Computed values

| Compound | Symmetry | Case | Method | Surface energy γ [J m⁻²] |
|---|---|---|---|---|
| MnPdGe (10-10) surface | P-62m | d_slab = 16.0 Å | DFT (LDA) | 1.80 |